Calculated properties

Task: estimate the LAK ΔSCF on r2SCAN geometries result for an O atom (bonded to 2 Ti at 1.88 to 2.13 Å and 2 Zr at 2.31 to 2.68 Å; 1.8 Å into the amorphous ZrO2 from the electrode's outer plane) in a stack of TiN(001)/a-ZrO2/TiN(001) stack with 5.2 extra O atoms per nm² (remark: atoms' shifts narrowly missed their lab check; one small model of the interface; the oxide's binding energies are probably too high).
Answer: O 1s BE (vs. E_F, calibrated to one measured line) 529.29 eV